formula  symmetry  system  method  remark  E$_{surf}$ [J/m²]
YCoSi (100) surface  No. 129  5.9 Å film  PBEsol  -  1.76
AgSbS2  P2/c  (001) surface, 5.4 Å film  PET-OMAD-S (machine-learned potential)  -  0.22
Sc$_2$Rh$_4$ZnSn (10$\bar{1}$0) surface  No. 166  6.4 Å film  PET-OMat-S (machine-learned potential)  -  1.66
TiSiO$_4$ (100) surface  No. 113  4.4 Å film  SevenNet-0 (machine-learned potential)  -  0.55
VNi5  C2/m  (110) surface, 9.4 Å film  HSE06  doubtful: it includes the strain energy of another functional's geometry  2.59
Co$_6$BSn$_2$ (111) surface  No. 225  4.3 Å film  HSE06  doubtful: it includes the strain energy of another functional's geometry  0.23
CaLaAsSe (11$\bar{2}$0) surface  No. 160  12.8 Å film  BEEF-vdW  doubtful: it includes the strain energy of another functional's geometry  0.97
Hf3Zr2Ti2N7  C2/m  (100) surface, 9.8 Å film  r2SCAN+SOC  -  2.13
NbCo$_2$Al$_3$ (110) surface  No. 123  8.0 Å film  HSE06  doubtful: it includes the strain energy of another functional's geometry  2.32
Cu$_2$Al (001) surface  No. 141  16.7 Å film  PBEsol  -  1.65
La$_3$ScZn$_4$ (110) surface  No. 123  7.4 Å film  PBEsol  -  0.96
Y$_6$As$_5$Bi (010) surface  No. 12  12.4 Å film  MACE-MPA-0 (machine-learned potential)  -  1.39
K2NiF4-type Sr$_2$VO$_4$ (100) surface  -  3.8 Å film  PBEsol  -  0.96
BaAgZn$_2$ (11$\bar{2}$0) surface  No. 166  4.5 Å film  HSE06  doubtful: it includes the strain energy of another functional's geometry  0.61
ZrNbNiP (010) surface  No. 11  3.6 Å film  PBEsol  -  2.43
Pd$_2$Cu$_2$Sn (010) surface  No. 12  8.0 Å film  HSE06  doubtful: it includes the strain energy of another functional's geometry  1.25
NbCuAl  I4mm  (110) surface, 8.1 Å film  HSE06  doubtful: it includes the strain energy of another functional's geometry  1.94
BeZnGe$_2$As$_4$ (100) surface  No. 82  13.8 Å film  PET-MAD-S 1.6+D3(BJ) (machine-learned potential)  -  1.27
La$_3$ZnIn$_2$ (110) surface  No. 123  8.0 Å film  HSE06  doubtful: it includes the strain energy of another functional's geometry  0.87
FeGa$_2$Al$_6$ (10$\bar{1}$0) surface  No. 189  18.2 Å film  PBEsol  -  1.02
ZrTi$_2$VN$_4$ (11$\bar{2}$0) surface  No. 166  6.0 Å film  HISS  doubtful: it includes the strain energy of another functional's geometry  2.70
Zr2PtNi2  P4/mbm  (100) surface, 10.3 Å film  PBEsol  -  2.29
Zr3S  Cmcm  (010) surface, 15.0 Å film  PET-MAD-S 1.6 (machine-learned potential)  -  1.72
GaAlSSe2  Cc  (010) surface, 17.2 Å film  HSE06  -  0.33
Mg$_3$ZnO$_4$ (100) surface  No. 44  3.5 Å film  PBEsol  -  1.17
Ba$_3$SrPt$_3$ (0001) surface  No. 148  12.0 Å film  SG4  doubtful: it includes the strain energy of another functional's geometry  0.39
RhBi$_4$ (110) surface  No. 125  19.9 Å film  r2SCAN+SOC  doubtful: it includes the strain energy of another functional's geometry  0.39
MgSc$_3$Pd$_2$ (110) surface  No. 123  4.7 Å film  r2SCAN  -  1.21
Sr2SbBr  I41/amd  (101) surface, 17.5 Å film  HSE06  -  0.36
V$_3$B$_4$ (010) surface  No. 71  7.5 Å film  MACE-MPA-0 (machine-learned potential)  -  3.97
Ca$_2$Sn$_2$AsP (110) surface  No. 99  8.9 Å film  r2SCAN  -  0.46
Li$_2$SnF$_6$ (001) surface  No. 136  4.6 Å film  HSE06  -  0.25